Calculations on Li2La2Si3 (Cmcm) (structure optimized with r2SCAN, axes chosen so that b > c > a) with HSE06 + Boltzmann transport with a constant relaxation time (remark: the same calculation in r2SCAN missed its lab check on Hall coefficients for a constant mean free path; the mean Hall coefficient's sign depends on the scattering that is assumed; so anisotropic that a polycrystal's value can lie far from the mean) yield an ordinary Hall effect (OHE) coefficient in a weak a-axis magnetic field at 295 K (negative for electrons) of -30.0 ×10⁻¹⁰ m³/C, an ordinary Hall effect (OHE) coefficient in a weak b-axis magnetic field at 295 K (negative for electrons) of 34.5 ×10⁻¹⁰ m³/C, a R_H (ordinary, B → 0, B ∥ c, T = 295 K, negative if electron-like) of 18.4 ×10⁻¹⁰ m³/C and an orientationally averaged weak-field ordinary Hall coefficient at 295 K of 7.65 ×10⁻¹⁰ m³/C.